First-principles data

DFT (r2SCAN) run on Ba-La compound Ba8La in I4/mmm, (100) facet, film 6.3 angstroms in thickness finished: work function = 2.5 eV
DFT (LDA) run on V-Ru-Ga compound V3Ru2Ga2 in R-3m, (10-11) facet, film 10.7 angstroms in thickness finished: work function = 4.8 eV
r2SCAN+rVV10 run on CrMo3C2N2 in P3m1, (11-20) facet, film 7.0 angstroms in thickness (remark: doubtful) finished: work function = 4.2 eV
DFT (r2SCAN) run on LaVN2 in P3121, (10-10) surface, 16.0 Å film (remark: doubtful) finished: work function = 3.1 eV
BEEF-vdW run on Y6CSe3S2 in C2/m, (010) surface, 11.6 Å film finished: work function = 3.1 eV
hybrid DFT (HSE06) run on RuIr4Co3 in P4/mmm, (110) surface, 3.7 Å film finished: work function = 5.0 eV
HISS run on zirconium oxide Zr3O, (11-20) surface slab, thickness ≈ 11 Å, Hf substituted for the outermost Zr (remark: doubtful: this k-mesh is coarse for a metal) finished: work function = 3.5 eV
DFT (r2SCAN) run on Fe-Ni compound Fe3Ni5 in R3m, (11-20) facet, film 3.7 angstroms in thickness finished: work function = 4.0 eV